K2SnHfSe4 [P2/m], sheared by +3.38% between the [100] and [010] axes by SOGGA (remark: without LO-TO splitting) => highest optical phonon frequency at Γ 183 cm-1
ZrNi6P4 [P-6m2] by SevenNet-l3i5 (machine-learned potential) (remark: without LO-TO splitting) => highest optical phonon frequency at Γ 406 cm-1
Zr4CoPd [P4/mmm] by EAM (force field) (remark: without LO-TO splitting) => highest optical phonon frequency at Γ 208 cm-1
Cs2CdCl2Br2 [I4/mmm] by PBE0 (remark: without LO-TO splitting) => highest optical phonon frequency at Γ 191 cm-1
CsClF6 [R-3] by r²SCAN (remark: without LO-TO splitting) => highest optical phonon frequency at Γ 579 cm-1
B2CSe [I-42d], P = 5 GPa by GGA-PBEsol (remark: without LO-TO splitting) => highest optical phonon frequency at Γ 1009 cm-1
CsAlSe2 [Ama2], lattice parameters set to CsAlTe2 values by r²SCAN (remark: without LO-TO splitting) => highest optical phonon frequency at Γ 402 cm-1
BeCdO2 [I-42d], P = 12 GPa by GGA-PBEsol (remark: without LO-TO splitting) => highest optical phonon frequency at Γ 795 cm-1
Sb4SSe3Te2 [R3m] by rVV10 (remark: without LO-TO splitting) => highest optical phonon frequency at Γ 212 cm-1
MgCd3S3Se [P3m1], P = 4 GPa by PET-MAD-S 1.6 (machine-learned potential) (remark: without LO-TO splitting) => highest optical phonon frequency at Γ 349 cm-1
AuSn2Sb [R-3m], +3% biaxial strain parallel to (0001) by r²SCAN (remark: without LO-TO splitting) => highest optical phonon frequency at Γ 117 cm-1
Pd2CuSn [I4/mmm], -4.5% biaxial strain in the (010) plane, other dimensions held by MACE-MPA-0 (machine-learned potential) (remark: without LO-TO splitting) => highest optical phonon frequency at Γ 234 cm-1
Sr2Co2OSe2F2 [I4/mmm], P = 12 GPa by r²SCAN (remark: without LO-TO splitting) => highest optical phonon frequency at Γ 474 cm-1
MgAlPSe [R3m] by r²SCAN (remark: without LO-TO splitting) => highest optical phonon frequency at Γ 409 cm-1
BaSrPdGa [R3m], P = 2 GPa by PET-MAD-S 1.6 (machine-learned potential) (remark: without LO-TO splitting) => highest optical phonon frequency at Γ 185 cm-1
LaSnN2I [P2_1/m], P = 2 GPa by SevenNet-0+D3(BJ) (machine-learned potential) (remark: doubtful: it relaxed to a cell whose proportions differ from the given one's by over 8%; without LO-TO splitting) => highest optical phonon frequency at Γ 587 cm-1